Simulation summary

bare hexagonal La2O3(0001), band of the C-H stretch of CH3 bonded to N (the 2nd highest in wavenumber of 3 such; one mode per cell) at the reacting site after the step SiMe3(NMe2) → SiMe3* + NMe2*, in-plane cell area of 1.2 nm²
functional: PBEsol
remark: the product may have lower forms
bond length averaged over the stretching bonds: 1.117 angstrom

amorphous InGaZnO4 with a surface OH density of 6.9 nm⁻², band of the O-H stretch of OH bonded to Ga and In (one mode per cell) at the reacting site after the step O-H* + AlMe3 → O-AlMe2* + CH4, in-plane cell area of 1.2 nm²
functional: rev-vdW-DF2
remark: one small patch, and a learned potential made the glass; the product may have lower forms
bond length averaged over the stretching bonds: 0.974 angstrom